Simulation summary

With HSE06 on r2SCAN geometries, we obtain for a Zn atom (neighbours O at 1.80, 1.87 and 2.01 Å; nearest metal In at 2.81 Å; 2.45 Å from the defect) at an O vacancy (charge +2; the missing O was bonded to 3 In and 1 Zn; nearest metals In at 2.1 Å, In at 2.2 Å, Zn at 2.4 Å, In at 2.8 Å and Zn at 3.5 Å) in amorphous InGaZnO_x (In/Ga/Zn molar ratio 1/1/2) (remark: such values missed their lab check; a learned potential made the glass; includes a lasting rearrangement of the glass) a ⁶⁷Zn quadrupolar coupling constant C_Q of 50.8 MHz and a quadrupolar asymmetry of 0.82.

Calculations on a Zn atom (bonded to 4 O; 2.85 Å from the defect) at interstitial H (charge +1; as a hydroxyl; nearest metals Ga at 2.4 Å, In at 2.6 Å, In at 2.6 Å, Zn at 2.7 Å and Zn at 2.9 Å) in amorphous InGaZnO_x (In/Ga/Zn molar ratio 1/3/6) with LAK on r2SCAN geometries (remark: such values missed their lab check; a learned potential made the glass) yield a ⁶⁷Zn quadrupolar coupling constant C_Q of -21.2 MHz.

Calculations on a Zn atom (neighbours O at 2.04, 2.12, 2.24 and 2.25 Å; H at 1.64 Å; nearest metal Ga at 2.92 Å; 1.64 Å from the defect) at interstitial H (charge -1; as H on metal; nearest metals Zn at 1.6 Å, Ga at 2.0 Å, Zn at 3.0 Å, Zn at 3.1 Å and In at 3.2 Å) in a-InGaZnO₄ (low density, 5.53 g/cc) with LAK on r2SCAN geometries (remark: such values missed their lab check; a learned potential made the glass; usually not the lowest form at this charge) yield a ⁶⁷Zn quadrupolar coupling constant C_Q of -23.3 MHz and a quadrupolar asymmetry of 0.32.

With HSE06 on r2SCAN geometries, we obtain for a Zn atom (bonded to 4 O; 2.45 Å from the defect) at an O vacancy (charge +2; the missing O was bonded to 3 In and 1 Zn; nearest metals In at 2.4 Å, Zn at 2.5 Å, In at 2.6 Å, In at 2.6 Å and In at 3.4 Å) in amorphous In-Ga-Zn oxide (In:Ga:Zn = 2:1:1) (remark: such values missed their lab check; a learned potential made the glass) a ⁶⁷Zn quadrupolar coupling constant C_Q of 21.2 MHz.

Calculations on a Zn atom (bonded to 4 O; 3.47 Å from the defect) at interstitial H (charge -1; as a hydroxyl; nearest metals Zn at 2.3 Å, Zn at 2.4 Å, In at 2.7 Å, In at 2.7 Å and In at 3.1 Å) in amorphous InGaZnO_x (In/Ga/Zn molar ratio 5/1/6) with LAK on r2SCAN geometries (remark: such values missed their lab check; a learned potential made the glass; metals trap two of the electrons, and in HSE06 such forms are almost never as stable as charge +1; includes a lasting rearrangement of the glass) yield a ⁶⁷Zn quadrupolar coupling constant C_Q of 19.9 MHz.

Calculations on a Zn atom (bonded to 4 O; 2.70 Å from the defect) at interstitial H (charge -1; as H on metal; nearest metals Ga at 1.7 Å, Zn at 1.7 Å, Ga at 2.5 Å, Zn at 2.7 Å and Ga at 3.0 Å) in amorphous InGaZnO_x (In/Ga/Zn molar ratio 1/2/1) with LAK on r2SCAN geometries (remark: such values missed their lab check; a learned potential made the glass; usually not the lowest form at this charge; includes a lasting rearrangement of the glass; the sign means little, as η is near 1) yield a ⁶⁷Zn quadrupolar coupling constant C_Q of 22.3 MHz.

Calculations on a Zn atom (bonded to 4 O; 2.56 Å from the defect) at interstitial H (charge +1; as a hydroxyl; nearest metals Zn at 2.4 Å, Zn at 2.6 Å, In at 2.6 Å, In at 2.8 Å and In at 3.0 Å) in amorphous In-Zn oxide (In:Zn = 1:1) with r²SCAN (remark: such values missed their lab check; a learned potential made the glass; the sign means little, as η is near 1) yield a ⁶⁷Zn quadrupolar coupling constant C_Q of -28.9 MHz and a quadrupolar asymmetry of 0.90.

With HSE06 on r2SCAN geometries, we obtain for a Zn atom (bonded to 3 O; to 4 O without the defect; 1.34 Å from the defect) at an O vacancy holding one H (charge -1; as H on metal; the missing O was bonded to 4 Zn; nearest metals Zn at 1.3 Å, Zn at 1.7 Å, Zn at 1.7 Å, Zn at 2.8 Å and In at 3.3 Å) in non-crystalline In-Zn oxide of metal composition In:Zn = 1:3 (remark: such values missed their lab check; a learned potential made the glass; it may ionize in a larger cell; metals trap two of the electrons, and in HSE06 such forms are almost never as stable as charge +1; includes a lasting rearrangement of the glass) a ⁶⁷Zn quadrupolar coupling constant C_Q of 31.6 MHz.

Calculations on a Zn atom (bonded to 5 O; 2.44 Å from the defect) at an O vacancy holding one H (charge +1; as H on metal; the missing O was bonded to 2 In, 1 Ga and 1 Zn; nearest metals In at 2.1 Å, Ga at 2.1 Å, In at 2.2 Å, Zn at 2.4 Å and Zn at 3.4 Å) in amorphous In-Ga-Zn oxide (In:Ga:Zn = 4:1:1) with HSE06 on r2SCAN geometries (remark: such values missed their lab check; a learned potential made the glass) yield a ⁶⁷Zn quadrupolar coupling constant C_Q of -38.3 MHz.

With LAK on r2SCAN geometries, we obtain for a Zn atom (bonded to 5 O; to 4 O without the defect; 3.55 Å from the defect) at an O vacancy (charge 0; the missing O was bonded to 4 Zn; nearest metals Zn at 1.7 Å, Zn at 1.9 Å, Zn at 2.1 Å, Zn at 2.8 Å and Zn at 2.9 Å) in amorphous In-Zn oxide (In:Zn = 1:5) (remark: such values missed their lab check; a learned potential made the glass; it may ionize in a larger cell) a ⁶⁷Zn quadrupolar coupling constant C_Q of 17.5 MHz.

With r²SCAN, we obtain for a Zn atom (bonded to 5 O; 3.78 Å from the defect) at an O vacancy holding one H (charge -1; as H on metal; the missing O was bonded to 1 In and 3 Zn; nearest metals Zn at 1.6 Å, Zn at 1.8 Å, In at 2.0 Å, Zn at 2.1 Å and Zn at 3.5 Å) in amorphous In-Ga-Zn oxide (In:Ga:Zn = 1:1:4) (remark: such values missed their lab check; a learned potential made the glass; it may ionize in a larger cell; metals trap two of the electrons, and in HSE06 such forms are almost never as stable as charge +1) a ⁶⁷Zn quadrupolar coupling constant C_Q of 31.0 MHz and a quadrupolar asymmetry of 0.61.

Calculations on a Zn atom (bonded to 5 O; to 3 O without the defect; 3.79 Å from the defect) at interstitial H (charge +1; as a hydroxyl; nearest metals Zn at 2.4 Å, In at 2.7 Å, In at 2.7 Å, In at 2.7 Å and Ga at 3.4 Å) in amorphous InGaZnO_x (In/Ga/Zn molar ratio 3/1/2) with HSE06 on r2SCAN geometries (remark: such values missed their lab check; a learned potential made the glass) yield a ⁶⁷Zn quadrupolar coupling constant C_Q of -40.3 MHz.

Calculations on a Zn atom (neighbours O at 1.94, 2.00 and 2.03 Å; H at 1.61 Å; nearest metal Zn at 2.71 Å; 1.61 Å from the defect) at an O vacancy holding one H (charge +1; as H on metal; the missing O was bonded to 1 In and 3 Zn; nearest metals Zn at 1.6 Å, Zn at 2.3 Å, In at 2.3 Å, Zn at 2.9 Å and Zn at 3.6 Å) in amorphous In-Zn oxide (In:Zn = 1:2) with LAK on r2SCAN geometries (remark: such values missed their lab check; a learned potential made the glass; includes a lasting rearrangement of the glass) yield a ⁶⁷Zn quadrupolar coupling constant C_Q of 19.4 MHz and a quadrupolar asymmetry of 0.73.

With HSE06 on r2SCAN geometries, we obtain for a Zn atom (with a share of the trapped electrons; neighbours O at 1.98, 2.00 and 2.07 Å; nearest metal Ga at 2.35 Å; 5.37 Å from the defect) at an O vacancy holding one H (charge -1; as H on metal; the missing O was bonded to 2 Ga and 1 Zn; nearest metals Zn at 1.6 Å, Ga at 1.8 Å, Zn at 3.0 Å, Ga at 3.2 Å and Zn at 3.3 Å) in non-crystalline Ga-Zn oxide of metal composition Ga:Zn = 1:2 (remark: such values missed their lab check; a learned potential made the glass; metals trap two of the electrons, and in HSE06 such forms are almost never as stable as charge +1; the sign means little, as η is near 1) a ⁶⁷Zn quadrupolar coupling constant C_Q of -20.5 MHz and a quadrupolar asymmetry of 0.92.

With LAK on r2SCAN geometries, we obtain for a Zn atom (bonded to 5 O at 2.05 to 2.20 Å) in amorphous InGaZnO_x (In/Ga/Zn molar ratio 2/1/2) (defect-free, melt-quenched sample 2) (remark: such values missed their lab check; a learned potential made the glass) a ⁶⁷Zn quadrupolar coupling constant C_Q of -18.4 MHz.

With HSE06 on r2SCAN geometries, we obtain for a Zn atom (bonded to 5 O; 3.90 Å from the defect) at an O vacancy holding two H (charge 0; as two H on metals; the missing O was bonded to 2 In and 1 Ga; nearest metals In at 1.8 Å, Ga at 1.8 Å, In at 2.3 Å, Ga at 3.1 Å and Ga at 3.2 Å) in amorphous InGaZnO_x (In/Ga/Zn molar ratio 1/3/2) (remark: such values missed their lab check; a learned potential made the glass) a ⁶⁷Zn quadrupolar coupling constant C_Q of -13.7 MHz.

Calculations on a Zn atom (bonded to 4 O at 1.87 to 2.35 Å) in amorphous InGaZnO_x (In/Ga/Zn molar ratio 2/2/1) (defect-free, melt-quenched sample 2) with r2SCAN with semicore states (remark: such values missed their lab check; a learned potential made the glass; the sign means little, as η is near 1) yield a ⁶⁷Zn quadrupolar coupling constant C_Q of 34.2 MHz.